First-principles data

The band of the symmetric N-C stretch of CH3 bonded to N (one mode per cell) at the reacting site after the step SiMe3(NMe2) → SiMe3* + NMe2* on GaAs(110) (bare) (1.4 nm² supercell) was studied in DFT (PBEsol) (remark: not checked against measurements; the product may have lower forms; rough, from few k-points), where its absolute IR intensity A per cell (E ∥ surface, both directions summed) equals 87 km/mol.